{"formula": "TaZrTi₂N₄", "sg": "Pmm2, no. 25", "xc": "HSE12+SOC", "calculated Eg [eV]": 0.00}
{"formula": "Cu2InAlS2Se2", "sg": "C2", "xc": "DFT-r2SCAN", "calculated minimum direct energy gap [eV]": 0.932}
{"formula": "BaMgAg₂", "sg": "R-3m, no. 166", "xc": "DFT-HSE06", "E_form [eV per atom]": -0.25}
{"formula": "CsKH₂O₂", "sg": "P1, no. 1", "xc": "DFT (LDA)", "cell volume per atom [Å³/atom]": 14.4}
{"formula": "In₂PSb", "sg": "Pmc2₁, no. 26", "xc": "LDA (VWN)", "calculated Eg [eV]": 0.00}
{"formula": "Rh5Ir", "sg": "P4/mmm", "xc": "MS-PBEl", "E_form [eV per atom]": -0.01}
{"formula": "Sr2P2O7", "sg": "C2/m", "xc": "DFT-r2SCAN", "remark": "doubtful", "harmonic average of the effective mass of holes over crystal directions [m0]": 2.755}
{"formula": "Nb₃Fe", "sg": "C2/m, no. 12", "xc": "DFT-PBEsol", "cell volume per atom [Å³/atom]": 15.6}
{"formula": "Al₄PtNi", "sg": "Cmmm, no. 65", "xc": "DFT-PBEsol", "density of states within about 0.2 eV of the Fermi energy [states/eV per atom]": 0.370, "VRH shear modulus G [GPa]": 24.57, "E_VRH [GPa]": 69.40, "ν (Hill average)": 0.412, "longitudinal wave velocity of the polycrystalline aggregate [km/s]": 4.810, "polycrystalline transverse sound velocity [km/s]": 1.860}
{"formula": "PbGe₆Si", "sg": "P3m1, no. 156", "xc": "DFT-PBEsol", "density of states within about 0.2 eV of the Fermi energy [states/eV per atom]": 0.156, "VRH shear modulus G [GPa]": 31.43, "E_VRH [GPa]": 80.32, "elastic constant C11 [GPa]": 101.3, "elastic constant C12 [GPa]": 39.11, "elastic constant C13 [GPa]": 35.97}
{"formula": "Pt₄AgTiCu₄", "sg": "Pmmm, no. 47", "case": "under 10 GPa pressure", "xc": "EAM (force field)", "softest optical mode frequency at q = 0 (negative if unstable) [cm⁻¹]": 34.01}
{"formula": "L12 LaPb₃", "xc": "DFT (LDA)", "density of states within about 0.4 eV of the Fermi energy [states/eV per atom]": 0.570}
{"formula": "KCa₄Sb₃", "sg": "P4/mmm, no. 123", "xc": "MS0", "cell volume per atom [Å³/atom]": 40.7}
{"formula": "LaCuSn", "sg": "P6₃mc, no. 186", "case": "lattice parameters set to LaAuSn values", "xc": "DFT-HSE06", "remark": "without LO-TO splitting", "top zone-centre optical mode [cm⁻¹]": 144}
{"formula": "CuZn₂Ge", "sg": "P6₃/mmc, no. 194", "xc": "DFT-PBEsol", "E_form [eV per atom]": 0.11}
{"formula": "CoZnSn2O6", "sg": "R3", "xc": "PBEsol+SOC", "magnetic moment [μB per atom]": 0.30}